Calculated properties

Within PBEsol+SOC, a neutral zinc monovacancy in ordered Mg$_{0.75}$Zn$_{0.25}$O (space group P-43m) (supercell of 32 atoms) is found to have a net spin moment of the cell of 1.999 μB, a largest spin moment on one atom of 0.302 μB and a largest orbital moment on one atom, in size of 0.002 μB.